Simulation summary

Crystal	Symmetry	Functional	Remark	Formation energy referenced to the P4/nmm phases of Sc2Sn and Sc2Bi [meV atom⁻¹]
BiSc8Sn3	I4mm, No. 107	GAM	doubtful: it includes the strain energy of another functional's geometry	-8.080